Computed values

[HSE06 on r2SCAN geometries] a-InGaZnO₄, O atom (bonded to 2 Ga and 1 Zn; 2.48 Å from the defect) at an O vacancy (charge +2; the missing O was bonded to 2 Ga and 1 Zn; nearest metals Ga at 1.6 Å, Zn at 1.9 Å, Zn at 2.5 Å, Ga at 2.8 Å and Zn at 3.1 Å) (remark: such values missed their lab check; a learned potential made the glass; includes a lasting rearrangement of the glass): quadrupole coupling C_Q of ¹⁷O = 4.41 MHz